Calculated properties

* CdHg2SeTe2 (Cmc21): DFT-PBEsol (remark: without LO-TO splitting) highest zone-center phonon 181 cm-1